compound; space group; case; method; remark; result
trigonal Sc2YN3; #164; -; DFT (PBEsol); -; near-Fermi-level density of states (DOS, window half-width ≈ 0.4 eV) 0.041 states/eV per atom
hexagonal Ga3Ti2Hf3; #193; neutral vacant Ti site, 32-atom cell; r2SCAN meta-GGA; doubtful: the average over energy may be far from the value at the Fermi level itself, and can even change the other way; near-Fermi-level density of states (DOS, window half-width ≈ 0.4 eV) 0.819 states/eV per atom
orthorhombic dicobalt germanide; #62; -; DFT-LDA; -; "near-Fermi-level density of states (DOS, window half-width ≈ 0.4 eV) 1.029 states/eV per atom; degree of spin polarisation around EF -31.37 %; largest local magnetic moment (spin contribution) 0.715 μB"
tetragonal PbZnPd6; #123; Al at the Pb position, 1 in 4; r2SCAN meta-GGA; -; near-Fermi-level density of states (DOS, window half-width ≈ 0.4 eV) 0.757 states/eV per atom
rhombohedral CdSnSeTe; #160; Ga at the Sn position, 1 in 7; DFT-LDA; doubtful; near-Fermi-level density of states (DOS, window half-width ≈ 0.4 eV) 0.231 states/eV per atom
Au; Im-3m; Ta substituting for Au, 1 in 32; DFT (PBEsol); -; near-Fermi-level density of states (DOS, window half-width ≈ 0.4 eV) 0.304 states/eV per atom
rhombohedral GaInTe2; #166; Pd at the In position, 1 in 7; DFT (PBEsol); -; near-Fermi-level density of states (DOS, window half-width ≈ 0.4 eV) 0.356 states/eV per atom
orthorhombic Mo2WTa3; #38; neutral Ta-on-Mo antisite (14-fold site), 36-atom cell; r2SCAN meta-GGA; -; near-Fermi-level density of states (DOS, window half-width ≈ 0.4 eV) 0.704 states/eV per atom
hexagonal InCdSc6; #187; -; r2SCAN meta-GGA; doubtful; near-Fermi-level density of states (DOS, window half-width ≈ 0.4 eV) 1.238 states/eV per atom
tetragonal Al6TaTi; #123; -; DFT (PBEsol); -; near-Fermi-level density of states (DOS, window half-width ≈ 0.4 eV) 0.312 states/eV per atom
tetragonal ZrTiCN; #123; neutral vacant Ti site, 32-atom cell; r2SCAN meta-GGA; -; near-Fermi-level density of states (DOS, window half-width ≈ 0.4 eV) 0.222 states/eV per atom
tetragonal trinickel tetrasulfide; #141; -; r²SCAN+rVV10; -; near-Fermi-level density of states (DOS, window half-width ≈ 0.4 eV) 0.576 states/eV per atom
VTaC2; R-3m; neutral Ta vacancy, 28-atom cell; rVV10; -; near-Fermi-level density of states (DOS, window half-width ≈ 0.4 eV) 0.385 states/eV per atom
C15 ZrZn2; Fd-3m; In substituting for Zn, 1 in 16; DFT (PBEsol); doubtful; near-Fermi-level density of states (DOS, window half-width ≈ 0.4 eV) 0.918 states/eV per atom
ZrTiN2; R-3m; neutral Zr-on-Ti antisite, 28-atom cell; r2SCAN meta-GGA; -; near-Fermi-level density of states (DOS, window half-width ≈ 0.4 eV) 0.387 states/eV per atom
Li2PdIn; F-43m; Pb substituting for In, 1 in 8; PW91; doubtful; near-Fermi-level density of states (DOS, window half-width ≈ 0.4 eV) 0.361 states/eV per atom
GaAl3As4; C2/m; under -1.2% of biaxial strain in the (11-20) plane; DFT (PBE); -; near-Fermi-level density of states (DOS, window half-width ≈ 0.4 eV) 0.291 states/eV per atom
trigonal TiZrHfN3; #156; Bi at the Hf position, 1 in 4; MS2; -; near-Fermi-level density of states (DOS, window half-width ≈ 0.4 eV) 0.327 states/eV per atom
cubic Ni3CoSi8; #221; Ag at the Ni position, 1 in 6; DFT (PBEsol); -; near-Fermi-level density of states (DOS, window half-width ≈ 0.4 eV) 0.261 states/eV per atom
tetragonal Pb2HfBa3O9; #123; -; DFT (PBEsol); -; near-Fermi-level density of states (DOS, window half-width ≈ 0.4 eV) 0.053 states/eV per atom
tetragonal Ni2CoFe2; #107; Al at the Fe position (next to 8 Fe and 4 Ni), 10% Al; DFT (PBEsol); doubtful; "near-Fermi-level density of states (DOS, window half-width ≈ 0.4 eV) 1.144 states/eV per atom; degree of spin polarisation around EF -38.06 %; total magnetization of the cell 34.24 μB"
Hf6ZrTiN8; Fm-3m; -; SCAN; -; near-Fermi-level density of states (DOS, window half-width ≈ 0.4 eV) 0.319 states/eV per atom
tetragonal NiCoSi4; #123; -; DFT (PBEsol); -; near-Fermi-level density of states (DOS, window half-width ≈ 0.4 eV) 0.191 states/eV per atom
hcp cadmium(10-10) surface; -; 5.1 Å film; RPBE+D3; -; near-Fermi-level density of states (DOS, window half-width ≈ 0.4 eV) 0.390 states/eV per atom